At the DFT (PBEsol) level, tetragonal SnGeSi4 (space group I-4m2, No. 119) (remark: without LO-TO splitting) shows a highest optical phonon frequency at Γ of 461 1/cm.
According to DFT (PBEsol), hexagonal GaZnTi (space group P-6m2, No. 187) (remark: without LO-TO splitting) has a highest optical phonon frequency at Γ of 266 1/cm.
According to PET-OMAD-S (machine-learned potential), BaSn2Te3 (space group P-1) (remark: without LO-TO splitting) has a highest optical phonon frequency at Γ of 150 1/cm.
At the DFT (PBEsol) level, monoclinic Mo2V (space group C2/m, No. 12) (remark: without LO-TO splitting) shows a highest optical phonon frequency at Γ of 284 1/cm.
At the MACE-MPA-0 (machine-learned potential) level, cubic ZnCoIrZr (space group F-43m, No. 216) (remark: without LO-TO splitting) shows a highest optical phonon frequency at Γ of 213 1/cm.
At the PET-OMat-S (machine-learned potential) level, trigonal NiCo2La6 (space group P-31m, No. 162) (remark: without LO-TO splitting) shows a highest optical phonon frequency at Γ of 153 1/cm.
At the MACE-MPA-0 (machine-learned potential) level, YScFe2CGe2 (space group Cm) (remark: without LO-TO splitting) shows a highest optical phonon frequency at Γ of 829 1/cm.
According to PET-OMat-S (machine-learned potential), tetragonal AlGaIn2Te4 (space group I-42m, No. 121) (remark: without LO-TO splitting) has a highest optical phonon frequency at Γ of 300 1/cm.